DFT results

GeTa2O6 in Cc, substitutional F on the O site (F_O), 4a position with (x, y, z) = (0.42, 0.42, 0.08); r²SCAN with HSE06 band edges (remark: further charges may be stable); emission width at 300 K (hole capture at charge 0): 0.57 eV
β-SrCN2 in R-3m, Cu interstitial defect (Cu_i); r²SCAN with HSE06 band edges (remark: further charges may be stable); emission width at 300 K (hole capture at charge -1): 0.65 eV
BaHfSi3O9 in P-6c2, Nb on Hf's site; r²SCAN with HSE06 band edges; emission width at 300 K (hole capture at charge 0): 0.80 eV
ScAl3N4 in Cm, Al vacancy, site 2a at 0.24 0 0.9; r²SCAN with HSE06 band edges; emission width at 300 K (electron capture at charge -1): 0.46 eV
apatite-type V3Ba5O12F, F vacancy defect (Va_F); r²SCAN with HSE06 band edges; emission width at 300 K (hole capture at charge 0): 0.49 eV
ordered Mg0.8Cd0.2S in I-4m2, Mg vacancy defect (v_Mg), 4e Wyckoff site, (x, y, z) = (0, 0, 0.4); r²SCAN with HSE06 band edges (remark: further charges may be stable); emission width at 300 K (electron capture at charge -1): 0.45 eV
Dy2O3 in Ia-3, Si on O's site; DFT-HSE06; emission width at 300 K (hole capture at charge +3): 0.59 eV
Ag2Ga2TeS3 in C2, Ga on Ag's site; r²SCAN with HSE06 band edges (remark: further charges may be stable); emission width at 300 K (hole capture at charge 0): 0.37 eV